Simulation summary

- FeMoO4F [P4/nmm]: r²SCAN mean Fe spin moment together with the spin it induces in its surroundings 4.92 Bohr magnetons